Compound, Symmetry, System, Theory, Remark, Result
AlTiN2, I4_1/amd, "Cl bound to the N vacancy, Cl surrounded by 3 Al + 3 Ti + 2 N, incl. vacancy formation, μ_Cl from gaseous Cl2, μ_N of the removed atom from elemental N", PBEsol on rescaled r²SCAN geometries, not checked against measurements, solution energy without ZPE correction 4.81 eV; heat of solution with the ZPE correction calculated in r2SCAN 4.86 eV
"bare tetragonal SrTiO3(001), TiO2-ended", -, "ordered monolayer of the phosphonic acid C6H7O3P (R-PO(OH)2 → RPO3H* + H*, R = phenyl, H* on a surface anion), Γ = 4.95 molecules nm⁻², 3/cell", BEEF-vdW on rev-vdW-DF2 geometries, "not checked against measurements; not every molecule is bonded to the surface; protons moved, so the layer isn't quite the equation's product", monolayer formation energy per molecule from the uncoated substrate and the vapor (negative values favorable) -2.03 eV
diamond-cubic germanium, Fd-3m, "boron substitutional adjacent to a germanium vacancy, total spin moment of 0 μB in the -1 charge state and 1 μB in the -2 charge state", HSE, the spin is unsure; the pair isn't bound at some charges; depends on the cell's size, (−/2−) level relative to the valence band maximum 0.42 eV; (−/2−) level's depth below the conduction band minimum 0.37 eV
saturated AlN(10-10) with one Al–OH bond per topmost Al and one N–H bond per topmost N, -, "band of the N-H stretch of weakly hydrogen-bonded NH bonded to three Al (2 modes per cell) at the reacting site before the step O-H* + MoO2Cl2 → O-MoO2Cl* + HCl, 0.9 nm² surface cell", GGA-PBEsol, "not checked against measurements; rough, from few k-points", IR band intensity per simulation cell (sum over both field directions parallel to the surface) 310 km/mol
clean rutile GeO2(110) slab, -, "ordered monolayer of the sulfonic acid C6H6O3S (R-SO3H → RSO3* + H*, R = phenyl, H* on a surface anion), Γ = 3.74 molecules nm⁻², 2/cell", optB88-vdW on rev-vdW-DF2 geometries, not checked against measurements; sensitive to the slab's thickness, monolayer formation energy per molecule from the uncoated substrate and the vapor (negative values favorable) -2.53 eV
Ge–Ge bond scission by HF2⁻ in water for the germanium model cluster Ge(GeH3)(OH)2–GeH3, -, "direct reaction in 1 M etchant without forming an adduct, 2 extra explicit solvent waters", ωB97M-V/C-PCM//B3LYP-D4, this method missed its lab check; ωB97M-V's barriers for Ge and SiGe are far above those from measured etch rates, "activation free energy at 25 °C (largest rise from the reactants or any earlier minimum) 115.3 kJ mol⁻¹; log₁₀(k_TST/s⁻¹) per bond (25 °C, [etchant] = 1 M) -7.4"
"diamond(111), with one H on each top C atom", -, "Si atom (in C3H9Si; bonded to 3 C, and to C of the surface) of the adsorbed product of the step C-H* + SiMe3(NMe2) → C-SiMe3* + HNMe2, coverage 1.14 per nm²", PBEsol ΔSCF on r²SCAN+rVV10 geometries, not checked against measurements; the product may have lower forms, Si 2p3/2 core-level shift relative to Si bonded to N and 3 C in gas-phase SiMe3(NMe2) -1.32 eV
ZnSe (F-43m) with Li on 3.12% of the Zn sites (6.9×10²⁰ cm⁻³), -, "periodic array of neutral dopants, at the undoped r2SCAN lattice, no spin-orbit coupling", r²SCAN, not checked against measurements, "Fermi velocity relative to that of the undoped band, corrected for supercell zone folding 0.97; unfolded spectral weight at the Fermi level 97 %; lithium admixture in the band at the Fermi energy 0.5 %; projected weight of the undoped band on the atom to be replaced, at the Fermi surface 0.7 %"